Computed values

optB88-vdW run on V₂Ir₃Zn (P4/mmm), neutral vanadium-site vacancy (v_V), 24-atom supercell, referenced to the pure elements (remark: doubtful: it includes the strain energy of another functional's geometry) finished: ΔEf = 2.13 eV
r²SCAN run on ScPt₂Zn (P6₃/mmc), neutral Sc interstitial (Scᵢ), 32-atom supercell, referenced to the pure elements finished: ΔEf = -1.23 eV
MS1 run on HSbS₂ (P1̄), neutral S-site vacancy (V_S) (next to 1 Sb), 32-atom supercell, referenced to the pure elements (remark: doubtful: it includes the strain energy of another functional's geometry) finished: ΔEf = 1.10 eV
HSE run on YNi₄Sb₂ (P4₂/mnm), neutral Y-site vacancy (V_Y), 28-atom supercell, referenced to the pure elements (remark: doubtful: it includes the strain energy of another functional's geometry) finished: ΔEf = 3.11 eV
HSE06+D3(BJ) run on VMo2TaS8 (P-6m2), neutral S vacancy (site 1 of 4), 36-atom cell, from the pure elements (remark: doubtful: it includes the strain energy of another functional's geometry) finished: ΔEf = 3.67 eV
GGA-PBEsol run on Si₇Ge₃Sn₄ (P1), neutral Ge-site vacancy (V_Ge) (next to 3 Si and 1 Sn), 28-atom supercell, referenced to the pure elements (remark: doubtful: a label or description may not fit the structure that was computed) finished: ΔEf = 0.81 eV
MACE-MPA-0 (machine-learned potential) run on CsInBr₃ (R3̄), neutral In interstitial (Inᵢ), 30-atom supercell, referenced to the pure elements finished: ΔEf = 0.46 eV
HSE run on Sn2Si3 (Cm), neutral Si vacancy (site 2 of 6), 30-atom cell, Si-rich (remark: doubtful: it includes the strain energy of another functional's geometry) finished: ΔEf = 1.72 eV
HSE run on BaCuAsS₄ (I4̄), neutral antisite As on the Cu sublattice (As_Cu), 28-atom supercell, referenced to the pure elements (remark: doubtful: it includes the strain energy of another functional's geometry) finished: ΔEf = 2.40 eV
PET-MAD-S 1.6 (machine-learned potential) run on HfTa₃Nb₂N₆ (P3m1), neutral Nb-site vacancy (V_Nb) (site 1 of 2), 48-atom supercell, referenced to the pure elements finished: ΔEf = 1.52 eV
GGA-PBEsol run on MoAs2 (Cmc21), neutral As vacancy (4-fold site), 36-atom cell, As-rich finished: ΔEf = 2.93 eV
PET-MAD-S 1.6 (machine-learned potential) run on La3RhAl3Ge2 (P31m), neutral N interstitial, 27-atom cell, from the pure elements finished: ΔEf = -1.08 eV
OFR2 run on In2BiTe (R-3m), neutral In vacancy, 28-atom cell, from the pure elements (remark: doubtful: it includes the strain energy of another functional's geometry) finished: ΔEf = 1.03 eV
GGA-PBEsol run on RbBaHgBi (F-43m), neutral Ba-on-Rb antisite, 32-atom cell, from the pure elements (remark: doubtful) finished: ΔEf = -0.85 eV
PET-OMat-S (machine-learned potential) run on In₅Ga₃P₃As₅ (Pmm2), neutral As-site vacancy (V_As) (site 4 of 4), 32-atom supercell, referenced to the pure elements finished: ΔEf = 2.21 eV
optB88-vdW run on Ru₇IrSi₈ (Fmmm), neutral Ru-site vacancy (V_Ru) (site 2 of 3), 32-atom supercell, referenced to the pure elements (remark: doubtful: it includes the strain energy of another functional's geometry) finished: ΔEf = 1.05 eV
PET-OMAD-S (machine-learned potential) run on TiPd₆In (P4/mmm), neutral antisite Ti on the Pd sublattice (Ti_Pd) (next to 8 Pd and 4 Ti), 32-atom supercell, referenced to the pure elements finished: ΔEf = -0.17 eV
TM run on Ca₂Pt₃Cu (R3̄m), neutral Ca-site vacancy (V_Ca), 24-atom supercell, referenced to the pure elements (remark: doubtful: it includes the strain energy of another functional's geometry) finished: ΔEf = 2.62 eV
SevenNet-0 (machine-learned potential) run on In₇As₅Sb₂ (Cm), neutral F in an interstitial position (Fᵢ), 42-atom supercell, referenced to the pure elements finished: ΔEf = -2.58 eV
GGA-PBEsol run on RhPd₁₂Ag₃ (P4/mmm), neutral Pd-site vacancy (V_Pd) (site 4 of 5), 32-atom supercell, referenced to the pure elements finished: ΔEf = 1.49 eV
GGA-PBEsol run on TaFePt2 (P4/mmm), neutral Pt-on-Fe antisite, 32-atom cell, from the pure elements finished: ΔEf = -0.39 eV
mBEEF run on La₅Pt₂Sn (Fmmm), neutral antisite La on the Pt sublattice (La_Pt) (site 1 of 2), 32-atom supercell, referenced to the pure elements (remark: doubtful: it includes the strain energy of another functional's geometry) finished: ΔEf = 3.50 eV
PET-OMat-S (machine-learned potential) run on Co₂NiCuAl₄ (P4/mmm), neutral Ni-site vacancy (V_Ni), 32-atom supercell, referenced to the pure elements finished: ΔEf = 0.98 eV
MS2 run on Al₈NP₇ (P4̄m2), neutral P interstitial (Pᵢ), 64-atom supercell, referenced to the pure elements (remark: doubtful: it includes the strain energy of another functional's geometry) finished: ΔEf = 3.22 eV
r2SCAN+D3(BJ) run on InAl₂P₃ (P3m1), neutral Al-site vacancy (V_Al) (site 1 of 4), 48-atom supercell, referenced to the pure elements finished: ΔEf = 5.12 eV
GGA-PBEsol run on Ta₅Nb₄Pd (P4/mmm), neutral antisite Pd on the Nb sublattice (Pd_Nb) (8-fold site), 40-atom supercell, referenced to the pure elements finished: ΔEf = -1.07 eV
r2SCAN+SOC run on TaPt₂ (Immm), neutral Pt-site vacancy (V_Pt), 27-atom cell, Ta-rich growth conditions finished: ΔEf = 1.24 eV
PET-OMAD-S (machine-learned potential) run on TcCl₃ (C2/m), neutral antisite Cl on the Tc sublattice (Cl_Tc), 32-atom cell, Cl-rich growth conditions (remark: doubtful: it includes the strain energy of another functional's geometry) finished: ΔEf = -0.75 eV
GGA-PBEsol run on InAlAsSb (Cm), neutral As-site vacancy (V_As) (site 3 of 4), 32-atom supercell, referenced to the pure elements finished: ΔEf = 2.72 eV
r²SCAN run on Hf₆PtAl₂ (P6̄2m), neutral H in an interstitial position (Hᵢ), 27-atom supercell, referenced to the pure elements finished: ΔEf = -0.75 eV
r2SCAN+SOC run on Rh₄PdAl₅ (P4/mmm), neutral antisite Pd on the Rh sublattice (Pd_Rh) (site 2 of 2), 40-atom supercell, referenced to the pure elements (remark: doubtful: it includes the strain energy of another functional's geometry) finished: ΔEf = 0.72 eV
vdW-DF-cx run on Pt₂CuAl₂ (P4/mbm), neutral Al-site vacancy (V_Al), 30-atom supercell, referenced to the pure elements (remark: doubtful: it includes the strain energy of another functional's geometry) finished: ΔEf = 2.50 eV